Q: What does SevenNet-0 (machine-learned potential) give for monoclinic SnPb2GeSe2S2 (Pm, No. 6)?
A: The formation energy per atom is -0.45 eV per atom.

Q: What does DFT (PBE) give for a monoclinic Ag2CuSn(0 1 0) slab (P21/m, No. 11) (thickness t = 4.6 Å)?
A: The γ_surf is 0.66 J/m^2.